Simulation summary

Crystal & Symmetry & Case & Theory & Remark & Result & experiment \\
\hline
(010) Hg5O4Br2 surface & Ibam & - & DFT-r2SCAN & - & ionization energy 6.2 eV & - \\
(0001) Ga2Mg2Te5 surface & P-3m1 & - & DFT-r2SCAN & - & ionization energy 4.8 eV & - \\
Ba2N & R-3m & - & r2SCAN+rVV10 & - & density 4.61 g/cm³; energy above competing phases -22 meV/atom; cohesive energy 3.72 eV/atom; states at Fermi level 0.62 per eV per atom & - \\
Ru3ZrC & Pm-3m & - & DFT-r2SCAN & - & phonon-limited resistivity at 300 K along the best direction in r2SCAN, with any correction for spin-orbit coupling 11.53 μΩ cm & - \\
K2NiF4-type FeSr2O4 & - & - & r2SCAN, from the optical spectrum & - & plasma energy of the free electrons 2.81 eV & - \\
Pd2MgSi & Cmcm & - & r2SCAN+rVV10 & - & shear modulus 52 GPa; Young's modulus 138 GPa & - \\
Cd(NH2)I & Pmma & - & DFT-HSE06 & - & calculated band gap 3.4 eV & - \\
(10-13) CoLi2O2F surface & P-3m1 & no spin & r2SCAN+U & - & surface energy 1.3 J/m2 & - \\
ReAgF6 & P4_2/mcm & - & DFT-r2SCAN & - & energy of formation -2.1 eV/atom & - \\
Ca3Sb2O & Cmcm & - & r2SCAN+rVV10 & - & volume 25 Å³/atom & - \\
BiIn & F-43m & - & Meep, on r2SCAN+rVV10 & - & contrast of the mask's dense lines 93.4 %; mask's difference in best focus between two pitches 16.8 nm & - \\
Au4CaGe2 & C2/m & - & DFT-r2SCAN & - & shear modulus 25 GPa; Young's modulus 69 GPa & - \\
zircon-type ThSiO4 & - & - & DFT-r2SCAN & - & lattice thermal conductivity in its best direction at 300 K by the Boltzmann equation in r2SCAN 17.77 W/(m K); rise in the lattice thermal conductivity in r2SCAN at 300 K with one isotope of each element 0.22 % & - \\
SiS & Pnma & - & optB86b-vdW & - & energy above competing phases 205 meV/atom; states at Fermi level 0.03 per eV per atom & - \\
GaInO3 II & - & - & HSE06, with r2SCAN's spin-orbit correction & - & calculated band gap in the photodiode 3.28 eV & - \\
Sr3TaAs3O & Pnma & - & r2SCAN+rVV10 & - & net moment 0.0 μB/atom & - \\
(111) Al6Fe5Mn surface & P4/mmm & - & DFT-r2SCAN & - & surface energy 1.9 J/m2 & - \\
ordered PdSe0.5S0.5 & P4_2 & - & r2SCAN+rVV10 & - & volume 18 Å³/atom & - \\
NiLa2O4 & P4_2/ncm & - & r2SCAN+U & - & density 6.95 g/cm³; energy above competing phases 10 meV/atom & NiLa2O4 (Fmmm): density = 7.02 g/cm³ (powder, 298 K, from literature cell parameters, X-ray density) \\
Al4TiC4 & P-3m1 & - & DFT-r2SCAN & - & energy of formation -0.3 eV/atom & - \\
wurtz-stannite SnCdLi2S4 & - & temperature: 300, mass of: Li, mass: 107.9 & Boltzmann equation in r2SCAN, with Li's mass set to 107.9 & - & mean lattice thermal conductivity at 300 K by the Boltzmann equation in r2SCAN, with one element's mass changed 4.41 W/(m K); lattice thermal conductivity in its best direction at 300 K by the Boltzmann equation in r2SCAN, with one element's mass changed 5.05 W/(m K); lattice thermal conductivity in its worst direction at 300 K by the Boltzmann equation in r2SCAN, with one element's mass changed 3.28 W/(m K); ratio of the best direction's lattice thermal conductivity to the worst's at 300 K by the Boltzmann equation in r2SCAN, with one element's mass changed 1.54; mean lattice thermal conductivity with one isotope of each element at 300 K by the Boltzmann equation in r2SCAN, with one element's mass changed 4.58 W/(m K); mean width of the phonons, as a share of their frequency, at 300 K by the Boltzmann equation in r2SCAN, with one element's mass changed 1.85 % & - \\
Dy3MgIn & Cmcm & (100) surface & DFT-r2SCAN & - & work function 3.4 eV & - \\
monoclinic Gd2O3 & C2/m & - & HSE06, on the structure from r2SCAN, of the electrons alone, at long wavelengths & - & birefringence 0.038; refractive index 2.014 & refractive index = 2.04 (B, at 589 nm) \\
Hf3AgCa3F20 & P6_3/m & gap: HSE06, wavelength: 589, thickness: 500 & r2SCAN with independent particles and HSE06's gap, at long wavelengths & - & long-wave refractive index by independent particles 1.59; long-wave birefringence by independent particles 0.335 & - \\
Cd2Nb2O7 & Fd-3m & - & DFT-r2SCAN & - & net moment 0.0 μB/atom & - \\
Sr2P6O17 & P2_1 & - & DFT-r2SCAN & without LO-TO splitting & top optical phonon 1340 cm-1 & - \\
Mn2SrF6 & P-31m & - & HSE06 with independent particles, at long wavelengths & - & long-wave birefringence by independent particles on HSE06's bands 0.012; long-wave refractive index by independent particles on HSE06's bands 1.43 & - \\
Re2N & P6_3/mmc & gap: HSE06, wavelength: 365, period: 100, width: 30, height: 125 & r2SCAN, with independent particles & - & film's refractive index n at 365 nm 3.91; film's extinction coefficient k at 365 nm 2.45 & - \\
Rh3Ca4C5 & C2/m & - & DFT-r2SCAN & - & energy of formation -0.3 eV/atom & - \\
Al2Fe3Ge & P-3m1 & - & DFT-r2SCAN & - & net moment 0.0 μB/atom & - \\
Mg3TeSe2 & Cc & - & evGW0 & - & calculated band gap 4.3 eV & - \\
baddeleyite-type NbON & - & - & DFT-HSE06 & - & net moment 0.0 μB/atom & - \\